First-principles data

[PBEsol ΔSCF on r2SCAN+rVV10 geometries] hydroxylated monoclinic HfO2(-111) surface (2.3 terminal OH/nm², 2.3 bridging OH/nm²), Si atom (bonded to N and 3 C) of intact adsorbed SiMe3(NMe2), coverage 0.76 per nm² (remark: not checked against measurements): Si 2p3/2 core-level shift (CLS) referenced to Si with one N and 3 C neighbors in the free SiMe3(NMe2) molecule = 0.01 eV
[r2SCAN ΔSCF on r2SCAN+rVV10 geometries] O-covered Mo(110) (0.50 ML, threefold sites, 2×1), Si atom (in Cl2HSi; bonded to H and 2 Cl, and to O of the surface) of reacted SiHCl3 (split into Cl2HSi (on O) and Cl (on Mo)), coverage 0.89 per nm² (remark: not checked against measurements; other products may be lower): EB(Si 2p3/2) + φ(adsorbate-free surface) − EB(Si 2p3/2 of gaseous SiHCl3, site bonded to H and 3 Cl) = -1.60 eV, initial-state part of the Si 2p3/2 shift (relative to Si bonded to H and 3 Cl in gaseous SiHCl3, after adding the adsorbate-free surface's work function) = 0.27 eV, final-state (screening) part of the Si 2p3/2 shift (relative to Si bonded to H and 3 Cl in gaseous SiHCl3, after adding the adsorbate-free surface's work function) = -1.87 eV
[r2SCAN ΔSCF on r2SCAN+rVV10 geometries] hydrogen-passivated Si(100)-2×1 surface with a single H on every dimer atom, Si atom (in C4H12NSi; bonded to 2 H and N, and to Si of the surface) of the adsorbed product of the step Si-H* + SiH2(NEt2)2 → Si-SiH2(NEt2)* + HNEt2, coverage 0.85 per nm² (remark: not checked against measurements; the product may have lower forms): core-level Si 2p3/2 binding-energy shift (relative to Si bonded to 2 H and 2 N in gaseous SiH2(NEt2)2) = -1.20 eV, initial-state part of the Si 2p3/2 shift (relative to Si bonded to 2 H and 2 N in gaseous SiH2(NEt2)2) = 0.69 eV, final-state (screening) part of the Si 2p3/2 shift (relative to Si bonded to 2 H and 2 N in gaseous SiH2(NEt2)2) = -1.89 eV
[PBEsol ΔSCF on r2SCAN+rVV10 geometries] (101) face of alpha-cristobalite SiO2 carrying 4.9 hydroxyls per square nanometre as single silanols, Si atom (in Cl4HOSi2; bonded to 3 Cl and Si) of the adsorbed product of the step O-Si(SiCl3)Cl2* + H2O → O-Si(SiCl3)Cl(OH)* + HCl (earlier: Si2Cl6 binds at O-H and loses Cl as HCl; SiCl3 = trichlorosilyl), coverage 0.61 per nm² (remark: not checked against measurements; the product may have lower forms): Si 2p3/2 XPS chemical shift referenced to the Si atom bonded to Si and 3 Cl in the free Si2Cl6 molecule = -0.45 eV
[r2SCAN ΔSCF on r2SCAN+rVV10 geometries] bare Rh(111), Si atom (in ClSi; bonded to Cl, and to 3 Rh of the surface) of reacted SiCl2 (split into ClSi (on Rh) and Cl (on Rh)), coverage 1.01 per nm² (remark: not checked against measurements; other products may be lower): ΔEB(Si 2p3/2) relative to Si bound to 2 Cl in SiCl2(g), with the adsorbate-free work function φ added to the Fermi-referenced EB = -4.50 eV, initial-state Si 2p3/2 CLS vs Si bonded to 2 Cl in SiCl2(g), after adding Φ of the adsorbate-free surface = -0.63 eV, screening contribution to the Si 2p3/2 binding energy shift with respect to Si bound to 2 Cl in gaseous SiCl2, with the work function of the adsorbate-free surface added = -3.87 eV
[HSE06 ΔSCF on r2SCAN+rVV10 geometries] surface-hydroxylated (0001) α-Al2O3 (areal density of bridging OH = 15.3 nm⁻²), Si atom (bonded to 2 H, and to O of the surface) of intact adsorbed SiH2, coverage 0.73 per nm² (remark: not checked against measurements): ΔBE(Si 2p3/2) vs. gas-phase SiH2 (reference Si bonded to 2 H) = -4.13 eV
[PBEsol ΔSCF on r2SCAN+rVV10 geometries] bare (111)-oriented aluminum surface, Si atom (in Cl3Si; bonded to 3 Cl, and to Al of the surface) of reacted SiCl4 (split into Cl3Si (on Al) and Cl (on Al)), coverage 0.91 per nm² (remark: not checked against measurements; other products may be lower): ΔEB(Si 2p3/2) relative to Si bound to 4 Cl in SiCl4(g), with the adsorbate-free work function φ added to the Fermi-referenced EB = -4.24 eV
[r2SCAN ΔSCF on r2SCAN+rVV10 geometries] non-crystalline InGaZnO4 carrying 6.9 OH per nm² of surface, Si atom (bonded to H and 3 Cl, and to O of the surface) of intact adsorbed SiHCl3, coverage 0.86 per nm² (remark: not checked against measurements; one small patch, and a learned potential made the glass; the surface is metastable, as it has a lower form; at best metastable, as a reacted form is lower; a bond of the surface opens): EB(Si 2p3/2) − EB(Si 2p3/2 of gaseous SiHCl3, site bonded to H and 3 Cl) = -2.26 eV, initial-state part of the Si 2p3/2 shift (relative to Si bonded to H and 3 Cl in gaseous SiHCl3) = -0.69 eV, final-state (screening) part of the Si 2p3/2 shift (relative to Si bonded to H and 3 Cl in gaseous SiHCl3) = -1.57 eV
[r2SCAN ΔSCF on r2SCAN+rVV10 geometries] adsorbate-free Ge(100) with buckled Ge-Ge dimers in a p(2×2) arrangement, Si atom (in H8NSi3; bonded to 2 H and N, and to Ge of the surface) of reacted trisilylamine (split into H8NSi3 (on Ge) and H (on Ge)), coverage 0.78 per nm² (remark: not checked against measurements; other products may be lower): Si 2p3/2 core-level shift with respect to gaseous SiH3(NSi2H6) (its Si bound to 3 H and N) = -1.53 eV, initial-state part of the Si 2p3/2 shift (relative to Si bonded to 3 H and N in gaseous SiH3(NSi2H6)) = 0.83 eV, final-state (screening) part of the Si 2p3/2 shift (relative to Si bonded to 3 H and N in gaseous SiH3(NSi2H6)) = -2.36 eV
[PBEsol ΔSCF on r2SCAN+rVV10 geometries] β-Si3N4(0001) with 6.0 NH2 and 6.0 NH per nm², Si atom (in H2ISi; bonded to 2 H and I, and to N of the surface) of the adsorbed product of the step N-H* + SiH2I2 → N-SiH2I* + HI, coverage 0.67 per nm² (remark: not checked against measurements; the product may have lower forms): binding-energy shift ΔEB of the Si 2p3/2 level from that of Si bound to 2 H and 2 I in gaseous SiH2I2 = -2.41 eV
[PBEsol ΔSCF on r2SCAN+rVV10 geometries] bare W(110), Si atom (in ClSi; bonded to Cl, and to 4 W of the surface) of reacted Si2Cl6 (split into ClSi (on W), Cl2Si (on W) and 3 × Cl (on W)), coverage 0.88 per nm² (remark: not checked against measurements; other products may be lower): Si 2p3/2 core-level shift (CLS) referenced to Si with 3 Cl and one Si as neighbors in the free Si2Cl6 molecule, with the surface's pre-adsorption work function added = -4.45 eV
[r2SCAN ΔSCF on r2SCAN+rVV10 geometries] bare (111)-oriented iridium surface, Si atom (in C3H9Si; bonded to 3 C, and to Ir of the surface) of the adsorbed product of the step SiHMe3 → SiMe3* + H*, coverage 0.98 per nm² (remark: not checked against measurements; the product may have lower forms): core-level Si 2p3/2 binding-energy shift (relative to Si bonded to H and 3 C in gaseous SiHMe3, after adding the adsorbate-free surface's work function) = -1.60 eV, initial-state part of the Si 2p3/2 shift (relative to Si bonded to H and 3 C in gaseous SiHMe3, after adding the adsorbate-free surface's work function) = 1.02 eV, final-state (screening) part of the Si 2p3/2 shift (relative to Si bonded to H and 3 C in gaseous SiHMe3, after adding the adsorbate-free surface's work function) = -2.62 eV